Computed values

magnesium mercury zinc telluride Mg2HgZn2Te5 (R3m) by r2SCAN meta-GGA -> lowest zone-center optical phonon frequency (negative if imaginary) 19.51 cm^-1
Ba3Au2Cd2As4 (P-3m1) by MACE-MPA-0 (machine-learned potential) -> lowest zone-center optical phonon frequency (negative if imaginary) 32.89 cm^-1